{"compound": "GaMn3V2 (0001)", "space_group": "P-3m1, No. 164", "method": "DFT-r2SCAN", "electron work function [eV]": 4.5}
{"compound": "P3Pd3Zr2 (100)", "space_group": "Pnma, No. 62", "method": "DFT-r2SCAN", "electron work function [eV]": 4.3}